Computed values

formula & symmetry & system & method & D(E) averaged from about 0.4 eV below to about 0.4 eV above EF [states/eV per atom] \\
\hline
As2 Si2 Ta1 V1 & P4mm, #99 & vanadium-site Zr, 1 out of 4 & HISS & 0.183 \\